| formula | case | method | remark | stable charge state q at EF = EV (4H-SiC) [e] | stable defect charge in the n-type limit (EF = E_CBM) of 4H-SiC [e] |
|---|---|---|---|---|---|
| V_O+H near the SiO2/4H-SiC polar-face interfaces | 5.0 Å into the amorphous SiO2 from interface 1, the Si face, (0001), of 4H-SiC against SiO2 | HISS | one site in one model; shallow levels aren't counted | 1 | 0.00 |